Simulation summary

amorphous SiO₂ surface with an OH density of 4.1 nm⁻², reaction AlH3(NMe3) → AlH3* + NMe3 (AlH3(NMe3) = trihydrido(trimethylamine)aluminium) at a full inhibitor layer of (dimethylamino)trimethylsilane (bound by SiMe3(NMe2) + H* → SiC3H9* + C2H7N; 2.8 per nm²), slab cell with a surface area of 1.45 nm² / optB88-vdW//r2SCAN+rVV10 (remark: not checked against measurements; one patch of a glass that a learned potential made; the slab has a lower form) / overall energy change of reaction from isolated reactants to isolated products 0.55 eV
bare amorphous Al2O3, reaction Ru(tmm)(CO)3 → Ru(tmm)(CO)2* + CO (Ru(tmm)(CO)3 = tricarbonyl(trimethylenemethane)ruthenium), 1.11 nm² cell / r2SCAN+rVV10 (remark: not checked against measurements; one patch of a glass that a learned potential made) / energy of the adsorbed products relative to the separated reactants -0.05 eV / overall energy change of reaction from isolated reactants to isolated products 0.19 eV